| Crystal | Space group | Case | Theory | Remark | Result |
|---|---|---|---|---|---|
| molybdenum | No. 229 | vacancy-mediated lithium diffusion, substitutional on the Mo site, paired with V_Mo | RPBE on r²SCAN geometries | not checked against measurements | 3D migration barrier 1.19 eV; highest transition-state energy among the impurity hops, referenced to the ground-state impurity–vacancy complex 0.46 eV; solute–vacancy binding energy (positive = attractive) 0.01 eV |
| m-hafnia | - | sulfur on the oxygen site, charge -1, spin 1/2, on the O site with 3 Hf at a mean 2.08 Å, about C1 symmetry, nucleus: O with 3 Hf at 2.02 to 2.15 Å, 2.15 Å from the atom with the most spin | r²SCAN on HSE06 geometries | in a test radical the isotropic part was over 25% off the all-electron value | isotropic ¹⁷O HFCC -5.87 MHz; ¹⁷O dipolar hyperfine coupling T (A∥ = a_iso + 2T) -2.11 MHz |
| gaseous NCl3 | - | name: nitrogen trichloride | ωB97X-D3(BJ) | - | vibrational zero-point energy 0.187 eV |
| aqueous oxidation of the Si-Si bond of SiH2(OH)-SiH2BH3⁻ (a cluster model of boron-doped silicon) by peracetic acid | - | 3 extra explicit H2O, [etchant] = 1 M, multistep oxidation pathway | ωB97M-V/C-PCM//B3LYP-D4 | this method missed its lab check; the change with temperature is unreliable | log10 of the Eyring rate constant per bond (s⁻¹) at 80 °C and 1 M etchant -3.4 |
| detachment of acac from SiH3 in SiH3OC(CH3)(CHC(CH3)(O))* on Rh(211), with both fragments remaining adsorbed | - | acac: acetylacetonate | harmonic transition-state theory on RPBE//rev-vdW-DF2 | the path may rise further; it probably has a faster way to split; only an estimate, as no saddle converged; further bonds break past the saddle | log10 of the probability of reaction per surface impingement from the gas at 300 °C -1.8 |
| interstitial Cu in Si-rich a-SiN:H (13 at.% H) | - | charge q = +1, EF − E_VBM = Eg/2, mean of the per-cell minimum-energy sites | r2SCAN | not checked against measurements; the glass is a bond-switching model | E_sol (ref. bulk Cu) 1.68 eV; E_sol (ref. free Cu atom) -2.22 eV |
| 4H-silicon carbide | - | silicon-site vacancy complexed with phosphorus on the silicon site, 4H polytype, charge 0, spin 3/2, on the hexagonal site of Si and the quasi-cubic site of Si, about Cs symmetry, nucleus: Si with 4 C at 1.83 to 1.91 Å, 1.83 Å from the atom with the most spin | DD-PBE0 on HSE06 geometries | - | net unpaired spin inside the atomic Voronoi polyhedron 0.011 electrons |
| amorphous SiO2 with 4.1 OH per nm² | - | band of the Si-O stretch of OH bonded to Si (mixed with the bend of OH bonded to Si; motion of the slab's own bonds; the highest in wavenumber of 3 such; one mode per cell) at the reacting site after the step O-SiHCl2* + H2O → O-SiHCl(OH)* + HCl (earlier: SiHCl3 binds at O-H and loses Cl as HCl), 1.5 nm² cell | r²SCAN+rVV10 | such values missed their lab check in r2SCAN+rVV10; one small patch, and a learned potential made the glass; the product may have lower forms | harmonic frequency 1024 1/cm |
| interstitial F in amorphous In-Ga oxide (In:Ga = 1:2) | - | charge -1, as a fluoride ion, with F bonded to Ga at 1.95 Å, In at 2.13 Å | r2SCAN | a learned potential made the glass | highest local vibrational mode frequency of the defect (harmonic, frozen host) 436 1/cm; Bader charge q_Bader of that F -0.79 e |
| copper | No. 225 | Cu-site Sc impurity at the edge dislocation (b = 1/2⟨110⟩), 1/2⟨110⟩(111) slip system, dislocation line along ⟨112⟩, one defect every 8.7 Å along the dislocation | PBEsol | - | distance between Sc and its closest neighboring atom in the bulk 2.6 Å; Löwdin atomic charge on Sc (bulk) -0.15 e |
| regular Si-Si bond near the Si4O5N2/Si(001) interface | - | 1.0 Å into the Si from interface 1, total charge 0, reaction: Si-Si + NH3 → Si-NH2 + H-Si | r²SCAN+rVV10 | one path at one site in one model; not checked against measurements | initial-state energy relative to the isolated neutral site and gas-phase NH3 -0.50 eV; relative energy of the transition state (zero: separated neutral site and NH3 gas molecule) 1.86 eV; energy of the reaction-path end point relative to the neutral site and NH3 at infinite separation 0.22 eV |
| reaction NH3* + Cl* → NH2* + HCl* on Al-terminated Al3Ti(110) | - | - | r²SCAN+rVV10//rev-vdW-DF2 | not checked against measurements | reaction energy relative to isolated adsorbed species, without coadsorbate interactions 1.01 eV |
| O vacancy near an interface of the HfO2/SiO2/Si(001) stack | - | 2.6 Å into the amorphous SiO2 from interface 3, the second interface of SiO2 with HfO2, at a site bonded to 1 Hf + 1 Si | HSE06 | one site in one model; this method missed its lab check | Fermi contact coupling of 29Si at the atom carrying the most spin, charge state +1 -645.3 MHz |
| δ-ZnCl2(100) surface | - | reaction Zn(THF)* + 2 Cl* → Zn vacancy + ZnCl2(THF)(g) at a top Zn atom (originally bonded to 4 Cl), 1.82 nm^2 surface supercell | HSE06-D3(BJ)//r²SCAN+rVV10 | not checked against measurements | desorption energy of the volatile etch product 2.48 eV |
| amorphous InGaZnO_x (In/Ga/Zn molar ratio 2/1/1) | - | O atom (bonded to 2 In, 1 Ga and 1 Zn; to 1 In, 1 Ga and 1 Zn without the defect; 2.54 Å from the defect) at an O vacancy holding one H (charge -1; as H on metal; the missing O was bonded to 1 In, 1 Ga and 1 Zn; nearest metals In at 2.2 Å, In at 2.6 Å, Ga at 3.3 Å, Zn at 3.6 Å and Ga at 3.8 Å) | LAK on r²SCAN geometries | such values missed their lab check; a learned potential made the glass; it may ionize in a larger cell; metals trap two of the electrons, and in HSE06 such forms are almost never as stable as charge +1; includes a lasting rearrangement of the glass | ¹⁷O quadrupole coupling constant (C_Q) -3.26 MHz |
| zinc-blende aluminum phosphide | No. 216 | hydrogen on the phosphorus site, neutral charge state, relaxed off-site H, interstitial-vacancy-like configuration | PBEsol (partly with r²SCAN force constants) + T-matrix and Boltzmann transport | the same calculation in r2SCAN missed its lab check | defect density required to reduce the lattice thermal conductivity by 10% at 300 K 2.9e+18 per cm³; defect density required to reduce the lattice thermal conductivity by 50% at 300 K 5e+19 per cm³ |
| reactant complex of the gas-phase abstraction Ru(PhEt)(chd) + CH3 → Ru(cyclo[C(CH2CH2)CHCHCHCHCH])(chd) + CH4 | - | doublet; PhEt: ethylbenzene, chd: 1,3-cyclohexadiene | r²SCAN-D4//ωB97X-D3(BJ) | not checked against measurements | enthalpy relative to the separated reactants at 298 K -2.1 kJ/mol |
| silicon | - | substitutional gold complexed with substitutional aluminum, total magnetization (μB): 1 for q = -1, 0 for q = -2 | DD-r²SCAN | from an extrapolated curve; such barriers missed their lab check, and real ones can be far lower | classical hole trapping barrier from configuration-coordinate potential energy curves, defect charge -2 before capture 1.67 eV |
| aqueous Si–Si hydrolysis of the silicon model cluster Si(SiH3)2(OH)–SiH3 | - | no further explicit waters, etchant at 1 mol/L, direct path with no adduct | PBE0-D3(BJ)/SMD//B3LYP-D4 | this method missed its lab check | free energy of activation ΔG_act (25 °C, max. rise from reactants or any prior minimum) 149.6 kJ/mol; log10 of the reaction rate per bond in 1/s from the Eyring equation for pure water at 25 °C -13.4 |
| Sc/Ta co-doped orthorhombic Pbcn HfO2 with 6.25% Sc and 6.25% Ta on the cation sites | - | σ = 0, single SQS configuration, Hf28Sc2Ta2O64 | HSE06 on r²SCAN+rVV10 geometries | not checked against measurements | energy relative to the polar o-phase (Pca2_1) -16.4 meV per formula unit |
| planar-constrained hexagonal h-GaN with 66.7% of the cations replaced by Sc | - | σ = 0, single SQS configuration, Sc32Ga16N48 | r²SCAN+rVV10 | - | volume/cation 24.99 Å³; c/a axial ratio 1.255 |
| hydrogenated amorphous silicon carbonitride (SiCN:H) with 21% H (modelled as Si46N32C26H28) | - | one Ne atom, at one cell's lowest site, centred 2.34 Å from the nearest atom of the undisturbed glass, closest contact Ne to H 2.35 Å, at rest | r²SCAN+rVV10 | the glass is a bond-switching model; bonds of the glass change; counted from a lower form of the glass | QTAIM charge of Ne -0.02 e; maximum displacement d_max of any glass atom 0.58 Å; distortion energy of the glass matrix 0.00 eV |
| Si in place of one W atom 5.1 Å below the Si-terminated tetragonal WSi2(112) surface | - | - | rev-vdW-DF2 | - | height h of Si above the top atoms of the bare surface -4.77 Å; distance of Si from the ideal lattice position 0.39 Å; Si-to-nearest-Si distance 2.49 Å; Si–W nearest-neighbour distance 2.90 Å; Bader effective charge of Si 0.01 e; maximal displacement magnitude among host atoms 0.29 Å |
| Zn_4 on clean Ti-terminated TiN(111) | - | lowest in energy among the heaped or upright isomers | PBEsol | the program warned about an electronic state; the slab's magnetism may be an artefact | d_min(Zn-Zn) in the cluster 2.49 Å; closest contact with a surface Ti atom 2.67 Å; total Bader charge of the cluster -1.50 e; Σm_Hirshfeld over the cluster atoms (spin only) 0.0 μB; metal–support adhesion energy of the whole cluster, with the free cluster held in its adsorbed shape (positive if bound) 5.80 eV |
| gaseous Zn(OiPr) | - | name: isopropoxozinc | ωB97M-V//ωB97X-D3(BJ) | the ion is at best metastable | E(cation//cation) − E(cation//neutral) -0.15 eV |
| the reaction Pt(acac)* → Pt(CH3C(O)CHC(CH2)O)* + H* on Si-terminated PtSi(011) (axes b < a < c) | - | acac: acetylacetonate | harmonic transition-state theory on RPBE//rev-vdW-DF2 | the barrier may be too low, as DFT didn't follow the whole path | log10 of the forward rate coefficient in s⁻¹ at 200 °C 2.1; log10 of the forward rate coefficient in s⁻¹ at 300 °C 3.9; log10 of the forward rate coefficient in s⁻¹ at 400 °C 5.2; base-10 logarithm of the per-site reverse rate constant in s⁻¹ at 300 °C and unit coverages 2.3 |
| ZrIrSn | No. 189 | r²SCAN geometry | PBEsol + Boltzmann transport with a constant relaxation time | the same calculation in r2SCAN missed its lab check on Hall coefficients for a constant mean free path; so anisotropic that a polycrystal's value can lie far from the mean; numerically unsure, as it hardly conducts in one direction | ordinary RH at 295 K (H ∥ a, low-field limit, negative if electron-like) 11.3 ×10⁻¹⁰ m³/C; low-field ordinary Hall coeff. (295 K, B ∥ c, n-type negative) 40.1 ×10⁻¹⁰ m³/C; direction-averaged ordinary low-field Hall coefficient RH at 295 K (negative for electrons) 20.9 ×10⁻¹⁰ m³/C |
| elementary step *SiH4 → *SiH3 + *H on Si-terminated C54-TiSi2(111) in the presence of 4.4 preadsorbed CH3CH(CH3)O per nm² | - | cell cross-section 1.36 nm^2 | r²SCAN+rVV10//rev-vdW-DF2 | the same calculation in rev-vdW-DF2 missed its lab check on clean surfaces' barriers; the layer has a lower arrangement that the search missed; the surface itself rearranges; counts from the reactant's rearranged layer; the top may be too high, as its layer is in a higher form than the reactant's; the search may have missed a lower arrangement of the layer | saddle-point energy with respect to the gaseous reactant 0.56 eV |
| amorphous In-Ga-Zn oxide (In:Ga:Zn = 1:1:2) | - | Zn atom (neighbours O at 1.92, 1.94 and 1.96 Å; nearest metal Zn at 2.75 Å; 1.72 Å from the defect) at an O vacancy (charge +1; the missing O was bonded to 2 In and 2 Zn; nearest metals Zn at 1.7 Å, In at 2.3 Å, In at 2.8 Å, Zn at 3.1 Å and Ga at 3.1 Å) | LAK on r²SCAN geometries | a learned potential made the glass; it may ionize in a larger cell; this form is never the stable one in HSE06 | atomic s spin population ρs in the PAW sphere 0.044 electrons; p-electron spin moment of the atom within its PAW sphere 0.044 electrons; d-projected spin population within the atomic PAW sphere 0.009 electrons |
| rutile-structured TiO2 with Ti-site co-substitution of 2 Ga and 1 Mo per 8-f.u. supercell | - | Imm2 symmetry, lowest in energy of the configurations tested, relaxed at zero stress | r²SCAN+rVV10 | not checked against measurements | average Ti bond length 1.937 Å; shortest Ti–ligand distance 1.828 Å; effective co-ordination number of titanium 5.6; largest titanium shift from the ideal position 0.19 Å; average Mo bond length 1.881 Å; shortest Mo–ligand distance 1.790 Å |
| Pt3Ti | No. 221 | (111) superlattice extrinsic stacking fault, formed by 1/3[-1-12] slip on both of two consecutive planes | r2SCAN | rough | dilatation normal to the fault plane 0.01 Å |
| baddeleyite (zirconium dioxide) | - | mercury on the zirconium site, total magnetization (μB): 1 for q = -3, 0 for q = -4 | HSE06 | one charge is never the lowest (negative U); it has rearranged away from the named sites; such energies were too low in their lab check | vertical excitation energy from the defect level to the CBM, initial charge state -4 2.86 eV |